DFT results

formula & symmetry & case & functional & calculated band gap [eV] \\
\hline
CdHg3S2Te2 (11-20) surface & R3m, rhombohedral & 10.9-Å-thick slab & LDA & 0.53 \\